First-principles data

At the PBEsol on HSE06 geometries level, a nearest-neighbor F_O–V_O pair in alpha-aluminum(III) oxide (charge 0, spin 1/2, about C1 symmetry, nucleus: Al with 4 O at 1.84 to 1.97 Å and 1 F at 2.07 Å, 2.62 Å from the atom with the most spin) (remark: the sign means little, as η is near 1) shows a quadrupole coupling eQVzz/h of ²⁷Al of -10.1 MHz.

According to PBEsol on HSE06 geometries, a nearest-neighbor Hᵢ–Hᵢ pair in AlN (aluminium nitride) (charge -1, spin 1/2, about C3v symmetry, nucleus: Al with 4 N at 1.84 to 1.91 Å, 3.97 Å from the atom with the most spin, mean of 3 alike) (remark: this charge is never the stable one) has a quadrupole coupling eQVzz/h of ²⁷Al of 2.69 MHz and a net spin on the atom (in its Voronoi cell) of 0.017 electrons.